Formula; Symmetry; Case; Theory; Remark; Result
Ti4PbC3; P63/mmc; -; PET-OMAD-S (machine-learned potential); without LO-TO splitting; highest-frequency Γ mode without LO–TO splitting 658 1/cm
Ag2 Cu1 In2; #139; -; GGA-PBEsol; -; DOS within ~0.2 eV of EF 0.345 states/eV per atom
Pd6 Ti1 Y2; #191; -; GGA-PBEsol; -; spin polarization P close to the Fermi level 8.15 %
Al1 Co1 Cu1 Ru1; #99; +4.5% shear strain between [001] and [110]; HSE; doubtful: the run may have ended in a false, metastable or unconverged electronic or spin state; "DOS within ~0.2 eV of EF 0.343 states/eV per atom; spin polarization P close to the Fermi level -42.60 %; maximum spin magnetic moment on a single atom 1.764 Bohr magnetons"
Co2 Se3; #11; +0.5% uniaxial strain along [001]; GGA-PBEsol; -; average volume per atom 16 Å³/atom
Mn2 O8 Sr1; #164; -; HLE17; -; conduction-band effective mass 2.29 m_e
C2 Co1 U2; #139; -; r²SCAN; -; "DOS within ~0.2 eV of EF 1.238 states/eV per atom; C11 248.6 GPa; C12 197.0 GPa; C13 96.16 GPa; C33 317.3 GPa; C44 -3.05 GPa"
Cl2 I2 K2 Mg1; #139; at 1.5 GPa; r²SCAN; -; computed smallest direct gap 4.503 eV